Calculations on ordered InP0.2Sb0.8 [R3m] (+4.5% shear deformation between [0001] and [1-100]) with PBE (remark: doubtful) yield a density of states N(E) averaged over approximately E_F ± 0.2 eV of 0.048 states/eV per atom. With PBEsol, we obtain for KLiAu2 [P4/mmm] (at 2 GPa) a density of states N(E) averaged over approximately E_F ± 0.2 eV of 0.236 states/eV per atom. Calculations on MnCoPt3Pd3 [P-4m2] (-3.6% uniaxial strain along [001]) with PBEsol yield a density of states N(E) averaged over approximately E_F ± 0.2 eV of 1.340 states/eV per atom, a spin polarization P close to the Fermi level of -36.75 % and a maximum local spin moment of 3.952 Bohr magnetons. Calculations on SnHgSeTe [R3m] with r²SCAN yield a density of states N(E) averaged over approximately E_F ± 0.2 eV of 0.405 states/eV per atom and a ⟨v_F⟩ of 6.797 10⁵ m/s. Calculations on the iron nickel carbide Fe3Ni3C2 [C2] (uniaxial strain ε = -4.5% along [001]) with PBEsol yield a density of states N(E) averaged over approximately E_F ± 0.2 eV of 0.806 states/eV per atom, a spin polarization P close to the Fermi level of -32.93 %, a maximum local spin moment of 1.829 Bohr magnetons, a total energy per atom referenced to zero strain of 13.84 meV/atom and a longitudinal stress in uniaxial tension (+) or compression (−) of -9.858 GPa. Calculations on germanium-IV ((111)-plane biaxial strain: -3%, cell clamped out of plane) with rev-vdW-DF2 yield a density of states N(E) averaged over approximately E_F ± 0.2 eV of 0.208 states/eV per atom, a total energy per atom referenced to zero strain of 17.85 meV/atom and a mean in-plane stress (negative in compression) of -4.546 GPa. With PBE, we obtain for the gold gallium antimonide Au2GaSb [Pmn21] (at the lattice parameters of Pt2GaSb) a density of states N(E) averaged over approximately E_F ± 0.2 eV of 0.372 states/eV per atom. Calculations on the Ti-Cu compound TiCu [P4/nmm] ((001)-plane biaxial strain: -4.5%, cell clamped out of plane) with PBE yield a density of states N(E) averaged over approximately E_F ± 0.2 eV of 0.565 states/eV per atom, a ⟨v_F⟩ of 4.167 10⁵ m/s, a total energy per atom referenced to zero strain of 62.23 meV/atom and a mean in-plane stress (negative in compression) of -16.00 GPa. With PBE, we obtain for InAs2AlN4 [P3m1] a density of states N(E) averaged over approximately E_F ± 0.2 eV of 0.113 states/eV per atom. Calculations on the magnesium tin mercury oxide Mg2SnHgO4 [R3m] with PBE+D3(BJ) yield a density of states N(E) averaged over approximately E_F ± 0.2 eV of 0.036 states/eV per atom. With r²SCAN, we obtain for Zr5CN4 [R-3m] a density of states N(E) averaged over approximately E_F ± 0.2 eV of 0.313 states/eV per atom. With PBEsol, we obtain for the Ag-Au-Sn-Bi compound AgAuSn6Bi2 [P2] a density of states N(E) averaged over approximately E_F ± 0.2 eV of 0.406 states/eV per atom.